Simulation summary

[HSE06] N_O + H near the interface of amorphous Al2O3 on amorphous InGa3Zn2O8, 2.5 Å into the amorphous InGa3Zn2O8 from interface 1 (remark: one site in one model; includes a wider rearrangement of the stack; not checked against measurements): H binding energy relative to interstitial H 5.5 Å into a-InGa3Zn2O8, positive if bound, EF at the CBM of a-InGa3Zn2O8 = 0.64 eV